Simulation summary

We ran HSE06-D3(BJ)//r2SCAN+rVV10 with a ωB97M-V cluster correction on the reaction O-Ta(NMe2)4* → O-TaH(NMe2)3* + MeN=CH2 (β-hydride elimination; following O-H* + Ta(NMe2)5 → O-Ta(NMe2)4* + HNMe2; the grafted Ta is bonded to one O of the surface) on α-cristobalite SiO2(101) with 4.9 single silanols per nm² (1.63 nm² cell) (remark: not checked against measurements; a lower path may exist; the saddle may be that of another motion) and found that its E$_a$ is 1.76 eV, its reverse activation energy relative to the adsorbed products is 0.15 eV and its overall E$_a$ (max. rise from any state to a later state, incl. desorption) is 2.13 eV.